First-principles data

According to r2SCAN+rVV10, SiTeS₄ (space group P1) has a formation energy per atom of -0.35 eV per atom.
At the DFT-r2SCAN level, CsAu (space group Fm-3m) shows a formation energy per atom of -0.32 eV per atom.
According to r2SCAN+rVV10, CuAg₂SbO₄ (space group P1) has a formation energy per atom of -0.90 eV per atom.
According to DFT-r2SCAN, CaSeO₄ (space group C2/c) has a formation energy per atom of -1.50 eV per atom. In the lab, CaSeO4 (phase not stated) shows a formation enthalpy of -265.25 kcal/mol (298 K).
At the r2SCAN+rVV10 level, K18BiP5 (space group P-6m2) shows a formation energy per atom of -0.37 eV per atom.
At the DFT-r2SCAN level, Ti₅HfC₆ (space group C2/m) shows a formation energy per atom of -0.97 eV per atom.
At the DFT-r2SCAN level, FeLiAs (space group P4/nmm) shows a formation energy per atom of -0.49 eV per atom.
At the r2SCAN+U level, CuMgNi2O4 (space group C2/m) shows a formation energy per atom of -1.56 eV per atom.
At the r2SCAN+U level, AlInCo₂O₆ (space group R3) (non-spin-polarized) shows a formation energy per atom of -1.87 eV per atom.
According to DFT-r2SCAN, Ir₅Mo₄Ge (space group P2₁/c) has a formation energy per atom of -0.28 eV per atom.
According to r2SCAN+rVV10, Li3CaCuTe3 (space group I-4m2) has a formation energy per atom of -1.11 eV per atom.
At the r2SCAN+rVV10 level, SnGaAg₃O₅ (space group C2/m) shows a formation energy per atom of -1.17 eV per atom.